Computed values

r2SCAN run on inverse spinel Co2MnO4 (Imma) (remark: the magnetic order is undecided) finished: highest magnetic moment on any atom = 2.69 μ_B, saturation magnetisation μ_0M_s = 0.49 T, absolute spin polarisation at the Fermi level = 91 %, energy gain of the FM state over the most stable alternative spin configuration = -83 meV per magnetic atom; vs observed: Co2MnO4 (spinel, Fd-3m): saturation moment per atom = 0.014 μB
r2SCAN+U+rVV10 run on CrCl2 (C2/m) finished: highest magnetic moment on any atom = 3.45 μ_B, saturation magnetisation μ_0M_s = 0.00 T, energy gain of the FM state over the most stable alternative spin configuration = -11.3 meV per magnetic atom; vs observed: CrCl2 (distorted rutile, Pnnm): ordered moment = 3.86 μB (for Cr)
r2SCAN+U+rVV10 run on V3As2O9 (P4bm) (remark: the magnetic order is undecided) finished: highest magnetic moment on any atom = 0.72 μ_B, saturation magnetisation μ_0M_s = 0.07 T, energy gain of the FM state over the most stable alternative spin configuration = -2 meV per magnetic atom
r2SCAN+U run on CsRbCoO3 (Ama2) finished: highest magnetic moment on any atom = 2.84 μ_B, saturation magnetisation μ_0M_s = 0.00 T, energy gain of the FM state over the most stable alternative spin configuration = -291 meV per magnetic atom
r2SCAN run on Sc2Zr3CSb3 (P63/mcm) finished: highest magnetic moment on any atom = 0.21 μ_B, saturation magnetisation μ_0M_s = 0.03 T, absolute spin polarisation at the Fermi level = 3 %, energy gain of the FM state over the most stable alternative spin configuration = 1.8 meV per magnetic atom
r2SCAN+rVV10 run on Ba3MnO4 (P21) finished: highest magnetic moment on any atom = 3.78 μ_B, saturation magnetisation μ_0M_s = 0.00 T, energy gain of the FM state over the most stable alternative spin configuration = -3.2 meV per magnetic atom
r2SCAN+rVV10 run on MnCrO4 (P21/c) finished: highest magnetic moment on any atom = 2.43 μ_B, saturation magnetisation μ_0M_s = 0.00 T, energy gain of the FM state over the most stable alternative spin configuration = -1 meV per magnetic atom; vs observed: Mn0.5Cr0.5O2 (alloy, orthorhombically distorted rutile, CaCl2 type, Pnnm): saturation moment per atom = 0.107 μB
r2SCANh run on MnO (I-4m2) finished: highest magnetic moment on any atom = 3.96 μ_B, saturation magnetisation μ_0M_s = 0.00 T; vs observed: MnO (Fm-3m): ordered moment = 5 μB (for Mn, neutron diffraction)